Computed values

## FeCo2Pt (space group Cm)
r2SCAN results
remark: doubtful: it includes the strain energy of another functional's geometry
formation energy: -0.10 eV/atom

## rhombohedral F5 Hg5 Li1 O3 (space group #160)
PBEsol results
formation energy: -1.06 eV/atom